When the (100) surface of BaAg2GeS4 in I222 (10.0 Å film) is calculated with mTASK (remark: doubtful: a label or description may not fit the structure that was computed), the calculated electronic band gap is 2.53 eV. In the lab, bulk BaAg2GeS4 (tetragonal, I-42m) shows a band gap of 2.02 eV.
We ran DFT (PBEsol) on Ti3Cu4Si2 in P-62m, No. 189 (remark: without LO-TO splitting) and found that its highest optical phonon frequency at Γ is 389 cm^-1.
When a Na-for-Ta substitution in Heusler TaCo2Al (1 out of 8) is calculated with DFT (r2SCAN), the lattice parameter along the a axis is 5.916 Å, the ⟨d⟩ from the doped site to its 8 NNs is 2.662 Å and the atomic volume change ΔΩ/Ω_0 is -0.232 %.
When the (100) face of Ag2Zn8Ga in C2/m, No. 12 (20.1 Å thick film) is calculated with DFT (PBEsol) (remark: doubtful), the electronic density of states near the Fermi level (within about 0.2 eV) is 0.281 states/eV per atom.